DFT results

- Cu₂SrSiS₄ in I4̄2m, tetragonal: GGA-PBEsol bulk modulus 66 GPa
- VPt₅Ni₆ intermetallic in Immm, orthorhombic, (001) facet, 11.3 Å film: r²SCAN work function 5.17 eV